DFT results

Ru (space group P63/mmc), Sn on Ru's site at the coherent twin boundary on (10-12) | RPBE on r2SCAN geometries (remark: not checked against measurements; the reference site may not be converged) | segregation energy (on the tighter site in the fault plane, negative if bound): -0.053 eV | segregation energy (on the lowest site near the fault, negative if bound): -0.476 eV
polar orthorhombic (Pca21) Hf0.5Zr0.5O2 with La on 6.25% of the cation sites and compensating vacancies on 1.56% of the O sites, clamped to the polar phase's (001) plane at +1% biaxial strain, in its own lowest orientation, one quasi-random Hf15Zr15La2O63 cell | PBEsol (remark: not checked against measurements) | energy relative to the polar Pca21 film: -5.1 meV per formula unit
amorphous Si<sub>3</sub>N<sub>4</sub> film surface with NH<sub>2</sub> and NH site densities of 4.3 and 4.3 nm⁻², respectively, (cyclopentadienyl)tris(dimethylamido)hafnium adsorbed on a full inhibitor layer of butyltrihydroxysilane (bound by Si(nBu)(OH)3 + NH2* → SiC4H11O3* + NH3; 3.4 per nm²), simulation cell cross-section 1.16 nm² | optB88-vdW//r2SCAN+rVV10 (remark: not checked against measurements; one patch of a glass that a learned potential made; the slab has a lower form) | molecular adsorption energy (negative if bound): -1.04 eV
reaction SiI* → I* + Si* on Ni/Si-terminated NiSi(010) (axes b < a < c) | harmonic transition-state theory on optB88-vdW//rev-vdW-DF2 (remark: the same calculation in rev-vdW-DF2 missed its lab check on barriers; the saddle is mainly another motion than the bond's breaking) | log10 of the forward rate constant in s⁻¹ (200 °C): 9.1 | log10 of the forward rate constant in s⁻¹ (300 °C): 9.7 | log10 of the forward rate constant in s⁻¹ (400 °C): 10.1 | log10 of the backward rate constant in s⁻¹ (300 °C, per site at unit coverages): 8.7
amorphous indium gallium zinc oxide with an atomic ratio of In:Ga:Zn = 4:2:3, In atom (neighbours O at 2.07, 2.07, 2.10 and 2.16 Å; nearest metal In at 3.09 Å; 2.15 Å from the defect) at an O vacancy (charge +1; the missing O was bonded to 2 In and 1 Zn; nearest metals In at 2.0 Å, Zn at 2.1 Å, In at 2.2 Å, Ga at 3.5 Å and In at 3.5 Å) | r2SCAN (remark: not checked against measurements; a learned potential made the glass; it may ionize in a larger cell; this method's Ga and In couplings were 30 to 70% too small in two measured radicals; the isotropic part lacks core polarization; this form is never the stable one in HSE06) | isotropic ¹¹⁵In hyperfine coupling: 1094 MHz | principal ¹¹⁵In hyperfine value (smallest in size): 1069 MHz | principal ¹¹⁵In hyperfine value (middle in size): 1072 MHz | principal ¹¹⁵In hyperfine value (largest in size): 1141 MHz
step BF* + H* → HF* + B* on the (111) facet of Mo | optB88-vdW//rev-vdW-DF2 (remark: not checked against measurements) | reaction energy (each species adsorbed separately): 1.44 eV
non-crystalline SiO<sub>2</sub> with 4.1 surface OH per nm², reaction O-H* + SiH2(NEt2)2 → O-SiH2(NEt2)* + HNEt2 (first ligand exchange), periodic surface cell, 1.45 nm² | r2SCAN+rVV10 (remark: one patch of a glass that a learned potential made) | length of the new Si-O bond in the product: 1.68 Å | length of the new H-O bond in the product: 0.97 Å
c-In<sub>2</sub>O<sub>3</sub>, N<sub>i</sub> center, charge 0, spin 1/2, about C1 symmetry, nucleus: O with 4 In at 2.13 to 2.24 Å, 2.88 Å from the atom with the most spin | HSE06 | principal ¹⁷O hyperfine value (smallest in size): -2.26 MHz | principal ¹⁷O hyperfine value (middle in size): -2.69 MHz | principal ¹⁷O hyperfine value (largest in size): -11.9 MHz | core-polarization part of the isotropic ¹⁷O hyperfine coupling: 2.26 MHz
formation of PtH(CH3)Cl2(CO)2 from PtCl2(CO)2 and CH4 by gas-phase oxidative addition | ωB97X-D3(BJ) | reaction entropy at 298 K and 1 bar: -116.4 J/(mol K) | zero-point contribution to the reaction enthalpy: 1.5 kJ/mol
a free-standing (011) film of 8 cation layers cut from monoclinic (P21/c) HfO2, with 3 H2O taken up on each face per 37 Å² cell | r2SCAN+rVV10 (remark: not checked against measurements; sensitive to the arrangement of H) | magnitude of the difference between its faces' vacuum levels: 0.01 eV | change in ionisation energy from the bare film (from the bulk band edge, mean of both faces): -0.47 eV
beta-Ga<sub>2</sub>O<sub>3</sub> (space group #12), (Li<sub>Ga</sub> + H<sub>i</sub>) complex, charge +1, at a 4-fold site of Ga, Cs symmetry, local vibrational mode: the 2nd highest of 2 found about its light atoms, a bend or wag of H across its bond to O | r2SCAN (remark: further local modes may be missing) | isotope shift of the harmonic wavenumber (⁶Li in place of ⁷Li at a nearby Li): 3.1 cm-1
Al–Cl bond cleavage in adsorbed Al(N(CH<sub>3</sub>)<sub>2</sub>)Cl to give adsorbed Al(N(CH<sub>3</sub>)<sub>2</sub>) and Cl on Al/Ni-terminated NiAl(110) | harmonic transition-state theory on r2SCAN+rVV10//rev-vdW-DF2 (remark: the same calculation in rev-vdW-DF2 missed its lab check on barriers) | log10 of the forward rate constant in s⁻¹ (200 °C): 3.1 | log10 of the forward rate constant in s⁻¹ (300 °C): 5.0 | log10 of the forward rate constant in s⁻¹ (400 °C): 6.4 | log10 of the backward rate constant in s⁻¹ (300 °C, per site at unit coverages): 11.7
amorphous InGaZnO<sub>4</sub> generated with a cooling rate of 270 K/ps, O atom (bonded to 1 In and 2 Ga; 3.00 Å from the defect) at an O vacancy holding two H (charge +2; as one H on metal and a hydroxyl; the missing O was bonded to 2 In, 1 Ga and 1 Zn; nearest metals Ga at 1.7 Å, Zn at 2.2 Å, In at 2.3 Å, In at 2.3 Å and In at 3.7 Å) | r2SCAN (remark: not checked against measurements; a learned potential made the glass; without the cell's charged background, about 0.2 eV higher per unit of positive charge; with the core hole its sign may differ) | initial-state O 1s binding-energy shift (relative to its element's mean in the defect-free film): 0.71 eV | initial-state O 1s binding-energy shift (relative to the same atom without the defect): 0.30 eV
O at an interstitial site in amorphous In-Ga-Zn oxide (In:Ga:Zn = 1:3:6 at. ratio), at a site where it rests at charge 0 as a peroxide ion, with O bonded to Ga at 2.25 Å, In at 2.27 Å, and O bonded to Ga at 1.92 Å, Zn at 2.03 Å, Zn at 2.27 Å | HSE06 (relaxed in HSE06) (remark: a learned potential made the glass; not checked against measurements, and a related check on crystals missed; one site in one model) | effective correlation energy U: -0.56 eV
conversion of Al(N(CH3)2)2* and RhCl3* into Al(N(CH3)2)2Cl* and RhCl2* on aluminum/rhodium-terminated RhAl(110) | RPBE//rev-vdW-DF2 (remark: the path may rise further; only an estimate, as no saddle converged) | activation barrier from the separately adsorbed reactants: 0.17 eV
gas-phase reaction Co(iPr-amd)2 → CoH(iPr-amd) + CH3CH(CH3)NC(CH3)NC(CH3)CH3, iPr-amd: N,N'-diisopropylacetamidinate | r2SCAN+rVV10//PBE0-D3(BJ) (remark: the same calculation in ωB97M-V missed its lab check on main-group barriers; the saddle lies below the separated products) | activation enthalpy at 298 K (one step): 141.7 kJ/mol
W5Si3 (space group I4/mcm), off-center C on Si's site, the 8h Si site | LAK + defect scattering theory (remark: not checked against measurements; spin-orbit coupling would change it) | residual resistivity in the dilute limit (averaged over directions): 40.4 μΩ cm per at.%
wurtzite-structure AlN containing 16.7 at.% magnesium and 16.7 at.% zirconium relative to total cations, (0001)-oriented film at +1% biaxial strain, single Al<sub>32</sub>Mg<sub>8</sub>Zr<sub>8</sub>N<sub>48</sub> special quasirandom structure, monodomain | r2SCAN (remark: the same calculation in r2SCAN+rVV10 missed its lab check) | piezoelectric constant d33,f of a clamped film (along its normal): 12.43 pm/V
gaseous Ir(EtCp)(C2H4)2, name: (ethylcyclopentadienyl)bis(ethylene)iridium | binary-encounter-Bethe (BEB) theory on Hartree-Fock orbitals with an ωB97M-V threshold (remark: not checked against measurements; Hartree-Fock's electronic state may differ from DFT's) | total electron-impact ionization cross section at 50 eV: 30.7 Å² | total electron-impact ionization cross section at 70 eV: 32.4 Å² | total electron-impact ionization cross section at 100 eV: 31.5 Å² | total electron-impact ionization cross section at 200 eV: 25.0 Å² | total electron-impact ionization cross section at 500 eV: 14.7 Å² | total electron-impact ionization cross section at 1000 eV: 8.90 Å²
clean (100) surface of silicon with buckled dimers in a p(2×2) arrangement, one impact of a neutral 50 eV Ar atom, normal incidence, aimed 0.1 Å from the topmost Si atom, impact parameters 0.10 Å to top-layer Si and 1.82 Å to Si lying 1.4 Å below the top, slab temperature 0 K | r2SCAN molecular dynamics (remark: not checked against measurements; one trajectory, not a mean) | kinetic energy of the reflected Ar: 1.15 eV | share of its energy that the reflected Ar keeps: 2.3 % | exit angle of the reflected Ar (from the normal): 22 degrees | scattering angle of the reflected Ar (from its incident direction): 158 degrees
ZrNiSi (space group #62), r2SCAN-optimized geometry with lattice parameters b < a < c | LAK + Boltzmann transport with a constant mean free path (remark: the same calculation in r2SCAN missed its lab check) | apparent carrier density from the size of the mean Hall coefficient at 295 K: 0.396 ×10²² cm⁻³ | Hall mobility at 295 K per nm of mean free path: 1.59 cm²/(V s)
Pd⁻ + O<sub>2</sub>CH channel in DEA to Pd(O<sub>2</sub>CH) in the gas phase | B2GP-PLYP-D3(BJ)//ωB97X-D3(BJ) (remark: not checked against measurements) | thermochemical threshold energy at 0 K: 2.58 eV
elementary step cyclo[CH<sub>2</sub>CH<sub>2</sub>CH<sub>2</sub>CH<sub>2</sub>CH<sub>2</sub>CH<sub>2</sub>CH<sub>2</sub>CH<sub>2</sub>]* → cyclo[CH<sub>2</sub>CH<sub>2</sub>CH<sub>2</sub>CH<sub>2</sub>CH<sub>2</sub>CH<sub>2</sub>CH<sub>2</sub>CH]* + H* on the Ir(111) surface | r2SCAN+rVV10//rev-vdW-DF2 (remark: the same calculation in rev-vdW-DF2 missed its lab check) | activation barrier from the adsorbed reactant: 0.58 eV | energy of the transition state relative to the gas-phase reactant: -0.49 eV
gas-phase dissociative electron attachment e⁻ + PH2(OEt) → PH2 + OEt⁻ | B2GP-PLYP-D3(BJ)//ωB97X-D3(BJ) (remark: not checked against measurements) | thermochemical threshold energy at 0 K: 1.73 eV
an isolated pair of neutral Zr and Pt atoms, lowest electronic state found, spin-unrestricted | scalar-relativistic r2SCAN | net number of unpaired spins (1.6 Å apart): 2 | net number of unpaired spins (1.8 Å apart): 2 | net number of unpaired spins (2 Å apart): 2
TiN (space group #225), free-standing 3.06 nm thick (111) film, conduction along [10-1] at 300 K, 25 layers of atoms, each face ending in titanium | RPBE on rescaled r2SCAN geometries (remark: not checked against measurements) | ballistic conductance per width (Fermi level shifted by -0.2 eV): 25.8 G₀/nm | ballistic conductance per width (Fermi level shifted by -0.1 eV): 27.2 G₀/nm | ballistic conductance per width (Fermi level shifted by +0.1 eV): 29.7 G₀/nm | ballistic conductance per width (Fermi level shifted by +0.2 eV): 30.9 G₀/nm
regular near-interface Si–Si bond in SiO<sub>2</sub>/Si<sub>0.75</sub>Ge<sub>0.25</sub>(001) (Si<sub>0.75</sub>Ge<sub>0.25</sub> pseudomorphic to Si), 1.6 Å into the Si0.75Ge0.25 from interface 1, total charge 0, reaction: Si-Si + HCl → Si-Cl + H-Si | r2SCAN (remark: one path at one site in one model; more than one step, with one saddle converged; not checked against measurements) | forward barrier: 1.38 eV | reverse barrier: 0.91 eV
monoclinic ZrO<sub>2</sub> (space group #14), (H<sub>i</sub> + H<sub>i</sub>) complex, charge +1, spin 1/2, about C1 symmetry, nucleus: H with 1 O at 0.98 Å and 1 Zr at 2.39 Å, part of the defect, 2.39 Å from the atom with the most spin | HSE06 (remark: this charge is never the stable one) | principal ¹H hyperfine value (smallest in size): 3.85 MHz | principal ¹H hyperfine value (middle in size): 4.75 MHz | principal ¹H hyperfine value (largest in size): 11.3 MHz
CoCp adsorbed on Si-terminated CoSi2(111) precovered with 16.1 Si per nm², 1.12 nm² cell | r2SCAN+rVV10//rev-vdW-DF2 (remark: the same calculation in rev-vdW-DF2 missed its lab check on clean surfaces) | formation energy (against Co(s), CH4(g) and H2(g)): 5.08 eV | change in adsorption energy from the clean surface (positive if weaker): 0.38 eV
Pd (space group Fm-3m), interstitial O, most stable site, O next to 4 Pd, O taken from O2 gas | r2SCAN+rVV10 on rescaled r2SCAN geometries (remark: the same calculation in r2SCAN missed its lab check on heats of solution; run without spin, though r2SCAN would give the crystal moments) | solution energy (without zero-point energy): 0.49 eV | solution energy (with zero-point energy from r2SCAN): 0.54 eV
amorphous In-Zn-O with In:Zn = 5:1, O atom (neighbours Zn at 1.88 Å (which has 4 O), Zn at 1.90 Å (4 O), In at 2.04 Å (3 O); 3.71 Å from the defect) at an O vacancy (charge +1; the missing O was bonded to 1 In and 2 Zn; nearest metals In at 1.7 Å, Zn at 2.1 Å, Zn at 2.7 Å, In at 3.6 Å and In at 3.6 Å) | LAK on r2SCAN geometries (remark: a learned potential made the glass; this form is never the stable one in HSE06) | net s spin on the atom (in its PAW sphere): 0.003 electrons | net p spin on the atom (in its PAW sphere): 0.057 electrons
the gas-phase dissociative electron attachment e⁻ + CuCl(py) → Cu(py) + Cl⁻, py: pyridine | ωB97M-V//ωB97X-D3(BJ) (remark: not checked against measurements) | thermochemical threshold energy at 0 K: 1.48 eV